Crystal & System & Theory & Remark & ν̃_harm [cm^-1] \\
\hline
(101) surface of α-cristobalite SiO$_2$ with 4.9 Q³ silanols/nm² & band of the umbrella of CH3 bonded to Mo (one mode per cell) at the reacting site after the step O-MoCl4* + AlMe3 → O-MoMeCl3* + AlMe2Cl (earlier: MoCl5 binds at O-H and loses Cl as HCl), 1.6 nm² cell & GGA-PBEsol & such values missed their lab check in r2SCAN+rVV10; the product may have lower forms & 1130 \\